Calculated properties

r2SCAN predicts that TaNb6 (space group I4/mmm) (+1.6% biaxial strain in the (001) plane) (remark: doubtful) has a strain energy Es of 5.878 meV per atom.

PET-OMat-S (machine-learned potential) predicts that V5AlC2 (space group Immm) has a mean atomic volume of 11.6 Å³ per atom.